Simulation summary

formula & symmetry & case & functional & remark & result \\
\hline
Ir3RuSc4 & I4/mmm & - & PBEsol & without LO-TO splitting & top zone-centre optical mode 351 1/cm \\
MnRuSi2Y & I-4m2 & - & vdW-DF-cx & doubtful: it includes the strain energy of another functional's geometry & mixing energy relative to YMn2Si2 and YRu2Si2 in the I4/mmm structure 3.185 meV per atom \\
BaNa2P2Sr & P-4m2 & - & HSE06 & - & ρ_calc 2.994 g/cm^3; avg. NN distance r_NN 3.093 Å; length of lattice vector a 5.073 Å; lattice parameter c 7.174 Å; ⟨d_NN⟩ (P site, 8-fold coordination) 3.107 Å \\
AlIrLiTa & F-43m & P = 8 GPa & r²SCAN & - & cell volume per atom 13.8 A^3/atom \\